Simulation summary

PW (space group I4₁md) (with the lattice vectors of TaP) was studied in PBEsol, where its calculated energy gap equals 0.0 eV. Experimentally, unstrained PW (B31, Pnma) has a band gap of 0 eV (a metal, no gap).